DFT results

Q: What does r2SCAN ΔSCF on r2SCAN+rVV10 geometries give for a surface Ge atom (bonded to 3 Ge, and to Cl of the adsorbate; 0.4 Å below the adsorbate-free surface's top heavy atom) beside reacted GeCl4 (split into Cl2Ge (on Ge) and 2 × Cl (on Ge)) on clean Ge(100)-p(2×2) with buckled dimers (coverage 0.78 per nm²) (remark: its lab check passed, but had no case like this; a 3p hole stands in for the 3d one; other products may be lower)?
A: The core-level Ge 3d5/2 binding energy (from the vacuum level of the adsorbate-free surface, calibrated to one measured line) is 34.03 eV, the core-level Ge 3d5/2 binding-energy shift (relative to the substrate's own line) is 0.23 eV, the initial-state part of the Ge 3d5/2 shift (relative to the substrate's own line) is 0.05 eV and the final-state (screening) part of the Ge 3d5/2 shift (relative to the substrate's own line) is 0.18 eV.